First-principles data

DFT-r2SCAN predicts that a tetragonal TiFePt2(112) slab (I4/mmm) (top layer TiFePt2, then TiFePt2) has a Δz of surface Ti (positive away from the slab center) of -0.05 angstrom, a Δz of surface Pt (positive away from the slab center) of -0.03 angstrom and a Δz of surface Fe (positive away from the slab center) of 0.06 angstrom.
DFT-r2SCAN gives a cubic CaPtSi(201) slab (P2_13) (top layer Pt, then Pt and Si) a Δz of surface Pt (positive away from the slab center) of -0.83 angstrom.
DFT-r2SCAN gives an orthorhombic BaLa2O4(001) slab (Pnma) (top layer O, then O and Ba) a Δz of surface O (positive away from the slab center) of -0.31 angstrom.
DFT-r2SCAN predicts that a tetragonal NbSiAs(101) slab (P4/nmm) (top layer As, then Si) has a Δz of surface As (positive away from the slab center) of -0.12 angstrom.
DFT-r2SCAN predicts that a rhombohedral Dy2AuAl6Si4(10-11) slab (R-3m) (top layer Dy, then Al) has a Δz of surface Dy (positive away from the slab center) of -0.34 angstrom.
DFT-r2SCAN predicts that a monoclinic Ca2Cu3Si(010) slab (Cm) (top layer Ca2Cu3Si, then Ca2Cu3Si) has a Δz of surface Ca (positive away from the slab center) of 0.08 angstrom and a Δz of surface Si (positive away from the slab center) of -0.06 angstrom.
DFT-r2SCAN gives the (10-11) surface of B6O (R-3m) (ending in O over 2 B) a Δz of surface O (positive away from the slab center) of -0.01 angstrom.
DFT-r2SCAN predicts that the (110) surface of Cu2MnSiS4 (Pmn21) (ending in MnS over CuS) has a Δz of surface S (positive away from the slab center) of 0.11 angstrom and a Δz of surface Mn (positive away from the slab center) of -0.76 angstrom.